Computed values

formula  space group  system  method  remark  result
non-crystalline In–Ga–Zn oxide with [In]:[Ga]:[Zn] = 2:3:1  -  Ga atom (bonded to 5 O; to 4 O without the defect; 2.96 Å from the defect) at interstitial H (charge -1; as H on metal; nearest metals Zn at 1.6 Å, Ga at 1.9 Å, Zn at 2.3 Å, Ga at 2.8 Å and Ga at 3.0 Å)  HSE06 on r²SCAN geometries  such values missed their lab check; a learned potential made the glass; usually not the lowest form at this charge  quadrupole coupling C_Q of ⁷¹Ga -21.0 MHz
clean TiN(100)  -  N atom (bonded to 2 C and Hf, and to Ti of the surface; N-C 1.46 Å, N-Hf 2.10 Å, N-surface Ti 2.39 Å) of intact adsorbed Hf(NMe2)4, coverage = 0.86/nm2  r²SCAN ΔSCF on r²SCAN+rVV10 geometries  not checked against measurements  initial-state part of the N 1s shift (relative to N bonded to 2 C and Hf in gaseous Hf(NMe2)4, after adding the adsorbate-free surface's work function) 1.27 eV
α-cristobalite SiO2(101) with 4.9 single silanols per nm²  -  etch step (*O)3SiF + HF(g) → (*O)2SiF2 + *OH (HF breaking the Si-O back bond), 1.63 nm² cell  HSE06-D3(BJ)//r²SCAN+rVV10  not checked against measurements  adsorption energy before reaction (negative if bound) -0.62 eV; reaction energy (from the separated reactants to the product) 0.22 eV; reaction energy (from the separated reactants to the product, at the best site found) -0.32 eV
monoclinic HfO2  P21/c  interstitial F next to interstitial H, charge +1, C1 symmetry, local vibrational mode: the 2nd highest of 3, a bend or wag of H across its bond to O  HSE06 at r²SCAN's lattice  -  harmonic wavenumber 944 cm-1
gas-phase reaction NbHF4 → NbF4 + H  -  -  a collision-limit estimate on ωB97M(2)//PBE0-D3(BJ)  not checked against measurements  log10 of an upper bound on the high-pressure rate constant in s⁻¹ (200 °C) -8.7; log10 of an upper bound on the high-pressure rate constant in s⁻¹ (300 °C) -4.2; log10 of an upper bound on the high-pressure rate constant in s⁻¹ (400 °C) -1.1
Al(CH3CH(CH2)CH3)F(ads) → Al(CH3CH(CH2)CH3)(ads) + F(ads) on γ-TiAl(110) (Al termination)  -  -  optB88-vdW//rev-vdW-DF2  this method puts whole depositions too far uphill  reaction energy (each species adsorbed separately) 0.32 eV
Ti_Mo + H adatom pair in a suspended 2H-MoS2 monolayer  -  -  r²SCAN+rVV10  the same atoms are lower as another defect; such values missed their lab check  transition level above valence band (+1/0) -0.17 eV; transition level below conduction band (+1/0) 1.94 eV; transition level relative to the vacuum level (+1/0) -6.33 eV; transition level above valence band (0/-1) 0.74 eV; transition level below conduction band (0/-1) 1.03 eV; transition level relative to the vacuum level (0/-1) -5.42 eV
gaseous GaH3(OH2)  -  name: aquatrihydridogallium  ωB97M-V//ωB97X-D3(BJ)  not checked against measurements  vertical ionization energy 10.35 eV; adiabatic ionization energy 9.21 eV; adiabatic electron affinity (the anion is in loosely held pieces) 0.19 eV; anion vertical detachment energy (the anion is in loosely held pieces) 1.36 eV